ScHf (P4/nmm), start: r²SCAN; G0W0 from r²SCAN; excited-electron lifetime at 2 eV from one-shot GW 3.0 fs; single-shot GW inelastic MFP of excited electrons at 2 eV 0.8 nm; inelastic lifetime τ of 2 eV holes in the G0W0 approximation 1.8 fs; G0W0 hole inelastic mean free path at 2 eV 0.6 nm; single-shot GW inelastic MFP of excited electrons at 5 eV 0.2 nm
SrAuIn4 (Cmcm); G0W0 from r²SCAN; excited-electron lifetime at 2 eV from one-shot GW 13.5 fs; single-shot GW inelastic MFP of excited electrons at 2 eV 8.3 nm; single-shot GW inelastic MFP of excited electrons at 5 eV 1.2 nm; inelastic lifetime τ of 2 eV holes in the G0W0 approximation 8.7 fs; G0W0 hole inelastic mean free path at 2 eV 5.5 nm
Sc2AuZn (P4/mmm); G0W0 from r²SCAN; excited-electron lifetime at 2 eV from one-shot GW 3.5 fs; single-shot GW inelastic MFP of excited electrons at 2 eV 1.2 nm; single-shot GW inelastic MFP of excited electrons at 5 eV 0.4 nm; inelastic lifetime τ of 2 eV holes in the G0W0 approximation 2.8 fs; G0W0 hole inelastic mean free path at 2 eV 2.1 nm
ordered Hf0.5Zr0.5 (P-6m2); G0W0 from r²SCAN; excited-electron lifetime at 2 eV from one-shot GW 3.5 fs; single-shot GW inelastic MFP of excited electrons at 2 eV 1.3 nm; single-shot GW inelastic MFP of excited electrons at 5 eV 0.5 nm; inelastic lifetime τ of 2 eV holes in the G0W0 approximation 3.5 fs; G0W0 hole inelastic mean free path at 2 eV 1.3 nm
MgAg2Sn (Fm-3m); G0W0 from r²SCAN; excited-electron lifetime at 2 eV from one-shot GW 11.3 fs; single-shot GW inelastic MFP of excited electrons at 2 eV 12.9 nm; single-shot GW inelastic MFP of excited electrons at 5 eV 3.6 nm; inelastic lifetime τ of 2 eV holes in the G0W0 approximation 12.7 fs; G0W0 hole inelastic mean free path at 2 eV 14.6 nm
Rb4Pd (Cmcm), start: r²SCAN; G0W0 from r²SCAN; excited-electron lifetime at 2 eV from one-shot GW 2.1 fs; single-shot GW inelastic MFP of excited electrons at 2 eV 0.8 nm; inelastic lifetime τ of 2 eV holes in the G0W0 approximation 3.6 fs; G0W0 hole inelastic mean free path at 2 eV 0.6 nm; single-shot GW inelastic MFP of excited electrons at 5 eV 0.1 nm
ordered Sr0.5Ca0.5Ga2 (P6/mmm); G0W0 from r²SCAN; excited-electron lifetime at 2 eV from one-shot GW 5.1 fs; single-shot GW inelastic MFP of excited electrons at 2 eV 3.5 nm; single-shot GW inelastic MFP of excited electrons at 5 eV 0.9 nm; inelastic lifetime τ of 2 eV holes in the G0W0 approximation 2.4 fs; G0W0 hole inelastic mean free path at 2 eV 1.8 nm
MgCu2Ga (P6_3/mmc); G0W0 from r²SCAN; excited-electron lifetime at 2 eV from one-shot GW 15.3 fs; single-shot GW inelastic MFP of excited electrons at 2 eV 12.7 nm; single-shot GW inelastic MFP of excited electrons at 5 eV 3.3 nm; inelastic lifetime τ of 2 eV holes in the G0W0 approximation 11.4 fs; G0W0 hole inelastic mean free path at 2 eV 6.4 nm
tetragonal tungsten disilicide; G0W0 from r²SCAN; excited-electron lifetime at 2 eV from one-shot GW 26.1 fs; single-shot GW inelastic MFP of excited electrons at 2 eV 18.0 nm; single-shot GW inelastic MFP of excited electrons at 5 eV 4.1 nm; inelastic lifetime τ of 2 eV holes in the G0W0 approximation 23.8 fs; G0W0 hole inelastic mean free path at 2 eV 12.5 nm
Ti3Mo (Immm); G0W0 from r²SCAN; excited-electron lifetime at 2 eV from one-shot GW 4.3 fs; single-shot GW inelastic MFP of excited electrons at 2 eV 1.4 nm; single-shot GW inelastic MFP of excited electrons at 5 eV 0.5 nm; inelastic lifetime τ of 2 eV holes in the G0W0 approximation 2.7 fs; G0W0 hole inelastic mean free path at 2 eV 0.9 nm
Y3As2Se (Immm), start: r²SCAN; G0W0 from r²SCAN; excited-electron lifetime at 2 eV from one-shot GW 6.3 fs; single-shot GW inelastic MFP of excited electrons at 2 eV 4.2 nm; inelastic lifetime τ of 2 eV holes in the G0W0 approximation 17.7 fs; G0W0 hole inelastic mean free path at 2 eV 7.1 nm; single-shot GW inelastic MFP of excited electrons at 5 eV 1.0 nm
ScTe2 (P-3m1); G0W0 from r²SCAN; excited-electron lifetime at 2 eV from one-shot GW 14.7 fs; single-shot GW inelastic MFP of excited electrons at 2 eV 4.9 nm; single-shot GW inelastic MFP of excited electrons at 5 eV 1.0 nm; inelastic lifetime τ of 2 eV holes in the G0W0 approximation 1.1 fs; G0W0 hole inelastic mean free path at 2 eV 0.6 nm
TiWO4 (C2/m), start: r²SCAN; G0W0 from r²SCAN; excited-electron lifetime at 2 eV from one-shot GW 1.1 fs; single-shot GW inelastic MFP of excited electrons at 2 eV 0.2 nm; inelastic lifetime τ of 2 eV holes in the G0W0 approximation 2.3 fs; G0W0 hole inelastic mean free path at 2 eV 0.4 nm; single-shot GW inelastic MFP of excited electrons at 5 eV 0.2 nm
Rh2Si (Fm-3m); G0W0 from r²SCAN; excited-electron lifetime at 2 eV from one-shot GW 8.2 fs; single-shot GW inelastic MFP of excited electrons at 2 eV 6.7 nm; single-shot GW inelastic MFP of excited electrons at 5 eV 2.3 nm; inelastic lifetime τ of 2 eV holes in the G0W0 approximation 3.0 fs; G0W0 hole inelastic mean free path at 2 eV 1.0 nm
Ta4Nb2C5 (R-3m), start: r²SCAN; G0W0 from r²SCAN; excited-electron lifetime at 2 eV from one-shot GW 8.9 fs; single-shot GW inelastic MFP of excited electrons at 2 eV 4.4 nm; inelastic lifetime τ of 2 eV holes in the G0W0 approximation 11.0 fs; G0W0 hole inelastic mean free path at 2 eV 2.6 nm; single-shot GW inelastic MFP of excited electrons at 5 eV 1.0 nm
MgNiH3 (Pm-3m), start: r²SCAN; G0W0 from r²SCAN; excited-electron lifetime at 2 eV from one-shot GW 13.2 fs; single-shot GW inelastic MFP of excited electrons at 2 eV 9.0 nm; inelastic lifetime τ of 2 eV holes in the G0W0 approximation 5.0 fs; G0W0 hole inelastic mean free path at 2 eV 2.1 nm; single-shot GW inelastic MFP of excited electrons at 5 eV 2.6 nm
LiAu2Sn (Fm-3m); G0W0 from r²SCAN; excited-electron lifetime at 2 eV from one-shot GW 15.1 fs; single-shot GW inelastic MFP of excited electrons at 2 eV 16.8 nm; single-shot GW inelastic MFP of excited electrons at 5 eV 3.2 nm; inelastic lifetime τ of 2 eV holes in the G0W0 approximation 13.0 fs; G0W0 hole inelastic mean free path at 2 eV 12.8 nm
ordered Ta0.75Nb0.25C (Pm-3m); G0W0 from r²SCAN; excited-electron lifetime at 2 eV from one-shot GW 9.9 fs; single-shot GW inelastic MFP of excited electrons at 2 eV 5.8 nm; single-shot GW inelastic MFP of excited electrons at 5 eV 2.6 nm; inelastic lifetime τ of 2 eV holes in the G0W0 approximation 13.4 fs; G0W0 hole inelastic mean free path at 2 eV 8.9 nm
Cu9Au5 (R-3m); G0W0 from r²SCAN; excited-electron lifetime at 2 eV from one-shot GW 13.0 fs; single-shot GW inelastic MFP of excited electrons at 2 eV 12.4 nm; single-shot GW inelastic MFP of excited electrons at 5 eV 2.1 nm; inelastic lifetime τ of 2 eV holes in the G0W0 approximation 18.1 fs; G0W0 hole inelastic mean free path at 2 eV 1.3 nm
TaBeSi (P63/mmc); G0W0 from r²SCAN; excited-electron lifetime at 2 eV from one-shot GW 8.2 fs; single-shot GW inelastic MFP of excited electrons at 2 eV 4.8 nm; single-shot GW inelastic MFP of excited electrons at 5 eV 1.5 nm; inelastic lifetime τ of 2 eV holes in the G0W0 approximation 11.1 fs; G0W0 hole inelastic mean free path at 2 eV 6.3 nm
Sb5Te4 (P-3m1), start: r²SCAN; G0W0 from r²SCAN; excited-electron lifetime at 2 eV from one-shot GW 8.4 fs; single-shot GW inelastic MFP of excited electrons at 2 eV 6.6 nm; inelastic lifetime τ of 2 eV holes in the G0W0 approximation 13.2 fs; G0W0 hole inelastic mean free path at 2 eV 10.7 nm; single-shot GW inelastic MFP of excited electrons at 5 eV 2.2 nm
ε1-copper germanide (Pmmn), start: r²SCAN; G0W0 from r²SCAN; excited-electron lifetime at 2 eV from one-shot GW 18.5 fs; single-shot GW inelastic MFP of excited electrons at 2 eV 15.1 nm; inelastic lifetime τ of 2 eV holes in the G0W0 approximation 19.7 fs; G0W0 hole inelastic mean free path at 2 eV 6.0 nm; single-shot GW inelastic MFP of excited electrons at 5 eV 3.5 nm
Ti5Sb3 (P6_3/mcm), start: r²SCAN; G0W0 from r²SCAN; excited-electron lifetime at 2 eV from one-shot GW 3.1 fs; single-shot GW inelastic MFP of excited electrons at 2 eV 0.5 nm; inelastic lifetime τ of 2 eV holes in the G0W0 approximation 4.8 fs; G0W0 hole inelastic mean free path at 2 eV 1.0 nm; single-shot GW inelastic MFP of excited electrons at 5 eV 0.4 nm
Cu3Zn3In (I4mm); G0W0 from r²SCAN; excited-electron lifetime at 2 eV from one-shot GW 17.1 fs; single-shot GW inelastic MFP of excited electrons at 2 eV 21.3 nm; single-shot GW inelastic MFP of excited electrons at 5 eV 4.7 nm; inelastic lifetime τ of 2 eV holes in the G0W0 approximation 18.8 fs; G0W0 hole inelastic mean free path at 2 eV 13.1 nm